Simulation summary

[PET-OMAD-S+D3(BJ) (machine-learned potential)] rhombohedral ordered InSbS1.5Se1.5 (space group R3m, #160) (remark: without LO-TO splitting): highest zone-center phonon frequency = 281 cm⁻¹